Task: estimate the PBEsol result for a (100)-oriented surface of rutile magnesium difluoride (11.6-Å-thick slab).
Answer: electron affinity 3.06 eV

Q: What does PBE give for Cd5S3Se2 (Cm)?
A: The cell parameter a is 14.15 Å, the b is 4.266 Å, the c-axis length is 10.45 Å and the cell angle beta (conventional cell) is 119.6 degrees.

Task: estimate the LDA result for a (010)-oriented surface of manganese cobalt phosphide (MnCoP) (Pnma, No. 62) (6.8-Å-thick slab).
Answer: electron work function 4.55 eV

Task: estimate the r²SCAN result for a Bi-for-Ti substitution (Bi_Ti) in sodium titanium molybdenum oxide (Na₂TiMoO₆) (R3, No. 146) (site fraction 1/4) (remark: doubtful).
Answer: net magnetic moment of the simulation cell (spin only) 0.481 Bohr magnetons and largest local spin magnetic moment μ_spin 0.066 Bohr magnetons

Q: What does PBEsol give for a neutral Mo vacancy (site 1 of 3) in TaWMo3P5 (P3m1) (30-atom cell)?
A: The mean density of states in a window of roughly ±0.4 eV centred on E_F is 0.366 states/eV per atom.

Q: What does PBE give for titanium cobalt palladium germanide (Ti₃Co₂PdGe₃) (Amm2, No. 38) (remark: doubtful: it includes the strain energy of another functional's geometry)?
A: The ΔE_mix vs. P31m TiPdGe and P31m TiCoGe is 13.62 meV atom⁻¹.

Task: estimate the SevenNet-0+D3(BJ) (machine-learned potential) result for YScGeSiO₇ (P1, No. 1).
Answer: bulk modulus B_0 127 GPa

Task: estimate the LDA result for a Zr-for-Y substitution (Zr_Y) in yttrium scandium indium nitride (YScInN₃) (P3m1, No. 156) (site fraction 1/4).
Answer: computed maximum bandgap in the neighbourhood of the Fermi energy 0.931 eV and computed ε(lowest unoccupied) − ε(highest occupied) 0.000 eV